compound	case	functional	remark	energy of the transition state relative to the neutral dangling bond alone and HCl in the gas [eV]
silicon dangling bond back-bonded to three oxygen atoms near the interface of SiO2 with Si0.75Ge0.25(110) coherently strained to Si	4.3 Å into the amorphous SiO2 from interface 2, total charge 0, reaction: Si• + HCl → Si-Cl + H	LC-ωPBE	one path at one site in one model; an end point may not be fully relaxed; a higher saddle may be missing; not checked against measurements	1.95
In DB (neighbors: 2 P, 1 O) near the Al2O3/InP(001) interface (In-terminated InP)	0.5 Å into the InP from interface 1, the upper cation-terminated (001) face of InP against Al2O3, total charge 0, reaction: In• + HCl → In-Cl + H	RPBE	one path at one site in one model; the released atom ends up bonded, not free; a higher saddle may be missing; not checked against measurements	1.11
In DB (neighbors: 2 As, 1 O) near the HfO2/InAs(001) interface (In-terminated InAs)	0.3 Å into the InAs from interface 1, the upper cation-terminated (001) face of InAs against HfO2, total charge 0, reaction: In• + HCl → In-Cl + H	r²SCAN	one path at one site in one model; the released atom ends up bonded, not free; not checked against measurements	0.76
threefold-coordinated Si atom bonded to two Si and one O, close to the HfSiO4/Si(001) interface	0.7 Å into the Si from interface 1, the upper (001) face of Si against HfSiO4, total charge 0, reaction: among the atoms of Si• + HCl, a step that breaks O-Hf and O-H and forms Si-H and Si-Cl	RPBE	one path at one site in one model; a more direct path may be much lower; not checked against measurements	1.74